Simulation summary

| Crystal | Symmetry | Case | Method | Height of Be's acceptor level above the valence-band top [eV] | Defect's deepest level, from the nearer band edge [eV] |
|---|---|---|---|---|---|
| BiGeSbO6 | P312 | Be on Bi's site | r2SCAN, against HSE06's band edges | 0.45 | 0.45 |